DFT results

With r²SCAN, we obtain for wurtzite GaN with 16.7% Dy on the cation sublattice (zero external stress, random alloy modelled by one Ga40Dy8N48 SQS) (remark: not checked against measurements) an electromechanical coupling kt² of 4.3 %.